First-principles data

orthorhombic copper monotelluride, Bi incorporated on the Te sublattice, 12.5% Bi doping by r2SCAN+D3(BJ) => a 3.241 Å, b-axis length 3.943 Å, lattice constant c 6.997 Å, ⟨d⟩ from the doped site to its 4 NNs 2.776 Å, atomic volume change ΔΩ/Ω_0 -0.242 %
Ga6AsN5 (space group P31m), Ge substituting for Ga (site 2 of 3), 1 in 18 by DFT-PBE => a 5.849 Å, lattice constant c 5.450 Å, ⟨d⟩ from the doped site to its 4 NNs 1.958 Å, atomic volume change ΔΩ/Ω_0 0.963 %